DFT results

crystal & symmetry & system & functional & remark & heat of solution ΔH$_{sol}$ at the solubility limit [eV] & volume change [Å³ per solute atom] \\
\hline
Mn$_{7}$Pd$_{9}$ & I4/mmm, tetragonal & isolated Ga impurity & DFT (r2SCAN) & it replaces Mn & -0.02 & -1.3 \\
La$_{2}$Zn$_{6}$Ge$_{3}$ & P$\bar{6}$2m, hexagonal & isolated Ga impurity & DFT (r2SCAN) & it replaces Ge & 0.09 & 1.0 \\